K3CoO2 (Pnma) by r2SCAN -> avg. Bader vol. (K) 21.3 Å³, avg. Bader vol. (Co) 28.3 Å³, avg. Bader vol. (O) 18.0 Å³
tetragonal MnGe2Te2F2 (P-4m2, tetragonal) by r2SCAN + spin-orbit coupling -> Mn orbital magnetic moment (spin quantization axis along c) 0.021 μB, m_orb(Mn) for M ∥ a 0.035 μB
tetragonal Ti2CrMnIr2Al2 (P-4m2, tetragonal) by r2SCAN + spin-orbit coupling -> magneto-crystalline anisotropy energy density K_MCA 0.015 MJ/m³, magnetic anisotropy energy (MAE) 0.010 meV per magnetic atom
tetragonal Ag2CuSbS4 (I-42m, tetragonal) by HSE06 + spin-orbit coupling -> S_a (undoped, 600 K) -345 μV K⁻¹, S_a (undoped, 900 K) -242 μV K⁻¹, Seebeck coefficient along c at zero doping and T = 600 K -266 μV K⁻¹, Seebeck coefficient along c at zero doping and T = 900 K -141 μV K⁻¹
hexagonal indium monosulfide (P-6m2, hexagonal), n-type conduction by HSE06 + spin-orbit coupling -> maximum power factor per unit relaxation time (PF/τ) at 600 K 9.2 ×10¹⁰ W/(m K² s), maximum power factor per unit relaxation time (PF/τ) at 900 K 26 ×10¹⁰ W/(m K² s)
Cs2OsO2Cl4 (I4/mmm) by r2SCAN+rVV10 -> absolute value of eQV_zz/h at the osmium nucleus 1351 MHz, highest ν_NQR(Os) 676 MHz
triclinic BiAlBr6 (P-1, triclinic), p-type carriers by r2SCAN + spin-orbit coupling -> maximum power factor per unit relaxation time (PF/τ) at 900 K 6.1 ×10¹⁰ W/(m K² s)
cubic Cu2CrO4 (Fd-3m, cubic) by HSE06 -> magnitude of the largest Cr magnetic moment within atomic spheres 1.64 μB, magnitude of the largest Cu magnetic moment within atomic spheres 0.77 μB
Ba2Sr4Ca3 (C2/m) by r2SCAN -> magnetic moment per atom 0.0 μB/atom
cubic Cu3NiSe4 (P-43m, cubic) by r2SCAN + spin-orbit coupling -> magneto-crystalline anisotropy energy density K_MCA 0.032 MJ/m³, magnetic anisotropy energy (MAE) 0.031 meV per magnetic atom
trigonal Mn2ScO6 (P-31m, trigonal) by r2SCAN -> Curie temperature T_C 286 K, magnetic ordering temperature in the mean-field approximation 329 K, T_CW 329 K, energy span of the magnon dispersion 91 meV, spin-wave stiffness 282 meV Å², exchange stiffness A 6.1 pJ/m
NbFeCoIn (F-43m) by r2SCAN + spin-orbit coupling -> Fe orbital magnetic moment (spin quantization axis along c) 0.046 μB
monoclinic LaFeC (C2/m, monoclinic) by r2SCAN + spin-orbit coupling -> magneto-crystalline anisotropy energy density K_MCA 0.11 MJ/m³, magnetic anisotropy energy (MAE) 0.037 meV per magnetic atom
monoclinic CaLa2IrO6 (P21/c, monoclinic) by r2SCAN -> size of the spin moment per iridium atom with spin-orbit interaction included 0.10 μB, net spin magnetic moment including spin–orbit interaction 0.16 μB per formula unit
ZrNi4P2 (P42/mnm) by r2SCAN -> position of the lowest plasmon resonance 19.99 eV
rhombohedral Y2CoAl3 (R-3m, rhombohedral) by r2SCAN + spin-orbit coupling -> magneto-crystalline anisotropy energy density K_MCA 0.012 MJ/m³, magnetic anisotropy energy (MAE) 0.0082 meV per magnetic atom